Calculated properties

Within GW (G0W0@LDA), rock-salt rubidium chloride is found to have a calculated minimum direct band gap of 7.748 eV. Measurements on it find a band gap of 8.2 eV (rocksalt, 80 K, direct, Γ15(3/2)-Γ1 interband threshold, optical absorption).